crystal, symmetry, theory, result
LiY2TlO, P4/mmm, HSE06, free path beyond which half of the heat is carried at 300 K by the Boltzmann equation in HSE06 15.3 nm; share of the heat-carrying phonons' scattering that is by four-phonon collisions at 300 K by the Boltzmann equation in HSE06 10.3 %
SrFeN2, P-1, HSE06, free path beyond which half of the heat is carried at 300 K by the Boltzmann equation in HSE06 20.2 nm; share of the heat-carrying phonons' scattering that is by four-phonon collisions at 300 K by the Boltzmann equation in HSE06 8.7 %; share of the lattice thermal conductivity in HSE06 at 300 K that is left in grains of 50 nm 68.4 %
SrCuF4, I4/mcm, HSE06, free path beyond which half of the heat is carried at 300 K by the Boltzmann equation in HSE06 27.6 nm; share of the heat-carrying phonons' scattering that is by four-phonon collisions at 300 K by the Boltzmann equation in HSE06 13.0 %
SnV2O6, C2/m, HSE06, free path beyond which half of the heat is carried at 300 K by the Boltzmann equation in HSE06 70.6 nm; share of the heat-carrying phonons' scattering that is by four-phonon collisions at 300 K by the Boltzmann equation in HSE06 4.7 %
monoclinic Gd2MoO6, -, HSE06, free path beyond which half of the heat is carried at 300 K by the Boltzmann equation in HSE06 19.4 nm; share of the heat-carrying phonons' scattering that is by four-phonon collisions at 300 K by the Boltzmann equation in HSE06 5.3 %; share of the lattice thermal conductivity in HSE06 at 300 K that is left in grains of 50 nm 74.6 %
KGdCuO3, C2/m, HSE06, free path beyond which half of the heat is carried at 300 K by the Boltzmann equation in HSE06 28.7 nm; share of the heat-carrying phonons' scattering that is by four-phonon collisions at 300 K by the Boltzmann equation in HSE06 6.2 %
Ni2GeO4, Fd-3m, HSE06, free path beyond which half of the heat is carried at 300 K by the Boltzmann equation in HSE06 188.6 nm; share of the heat-carrying phonons' scattering that is by four-phonon collisions at 300 K by the Boltzmann equation in HSE06 3.4 %; rise in the lattice thermal conductivity in HSE06 at 300 K with one isotope of each element 3.1 %
FeO, C2/c, HSE06, free path beyond which half of the heat is carried at 300 K by the Boltzmann equation in HSE06 15.6 nm; share of the heat-carrying phonons' scattering that is by four-phonon collisions at 300 K by the Boltzmann equation in HSE06 8.1 %; rise in the lattice thermal conductivity in HSE06 at 300 K with one isotope of each element 0.26 %